First-principles data

Ta4V3 (P6/mmm), neutral Ta-on-V antisite, 28-atom cell | r2SCAN | max. displacement of host atoms 0.066 Å
In5GaSe4S2 (P3m1), neutral Ga interstitial, 36 atoms per supercell | r²SCAN+D3(BJ) | max. displacement of host atoms 0.319 Å
Mg3Y3CuZnGa (P3), neutral C interstitial, 27-atom cell | r2SCAN | max. displacement of host atoms 0.187 Å
scandium iridium oxide Sc3IrO (Cmcm), neutral Ir on the Sc site (15-fold site), 30 atoms per supercell | r2SCAN | max. displacement of host atoms 0.368 Å
Ba-Mg-In compound BaMg4In8 (C2/m), neutral Mg interstitial, 26 atoms per supercell | r2SCAN (remark: doubtful: the result may have an error that comes from the set-up or the analysis) | max. displacement of host atoms 3.651 Å
InWO4F (C2/m), neutral O monovacancy (site 1 of 3), 42 atoms per supercell | HSE06 | max. displacement of host atoms 0.566 Å
GeSi11C2 (Cm), neutral C vacancy (site 1 of 2), 28-atom cell | r2SCAN | max. displacement of host atoms 1.821 Å
ordered Sn0.125Ge0.8125Si0.0625 (Cm), neutral Sn interstitial, 32 atoms per supercell | r2SCAN (remark: doubtful: a label or description may not fit the structure that was computed) | max. displacement of host atoms 2.365 Å